According to r2SCAN+U, orthorhombic CaNiCrO(PO$_4$)$_2$ [No. 62] has a net magnetic moment μ of 0.0 μ_B/atom.
According to HSEsol, tetragonal In$_3$AlP$_4$ [No. 121] has a net magnetic moment μ of 0.0 μ_B/atom.
At the DFT-r2SCAN level, hexagonal SrIn$_5$ [No. 191] shows a net magnetic moment μ of 0.0 μ_B/atom.
At the DFT-r2SCAN level, rhombohedral Ac$_4$GeSe$_3$ [No. 166] shows a net magnetic moment μ of 0.0 μ_B/atom.
At the DFT-r2SCAN level, Y3SnSe2 [C2/c] shows a net magnetic moment μ of 0.0 μ_B/atom.
According to r2SCAN+rVV10, monoclinic tin(IV) selenate [No. 15] has a net magnetic moment μ of 0.0 μ_B/atom.
At the r2SCAN+rVV10 level, cubic scandium monotelluride [No. 225] shows a net magnetic moment μ of 0.0 μ_B/atom.
According to r2SCAN+U, monoclinic Al$_2$Si$_2$O$_7$ [No. 15] has a net magnetic moment μ of 0.0 μ_B/atom.
At the DFT-r2SCAN level, Mn2TaSe6 [C2/m] shows a net magnetic moment μ of 0.8 μ_B/atom.
At the DFT-r2SCAN level, ScB3O6 [C2] shows a net magnetic moment μ of 0.0 μ_B/atom.
According to DFT-PBEsol, Ta6Fe16Si7 [Fm-3m] has a net magnetic moment μ of 0.0 μ_B/atom.
According to DFT-r2SCAN, orthorhombic ZrNbB$_3$ [No. 63] has a net magnetic moment μ of 0.0 μ_B/atom.